Compound & Case & Method & Remark & Core-level S 2p3/2 binding energy (from the vacuum level of the adsorbate-free surface, calibrated to one measured line) [eV] \\
\hline
clean Si(111)(2×2), adatom–rest-atom model & S atom (bonded to H and C, and to Si of the surface) of intact adsorbed EtSH, 0.65 nm⁻² coverage & PBEsol ΔSCF on r2SCAN+rVV10 geometries & its lab check passed, but had no case like this; the real surface's full reconstruction is left out; at best metastable, as a reacted form is lower; less sure, as electrons probably drifted into a level that the hole pulls down & 169.36 \\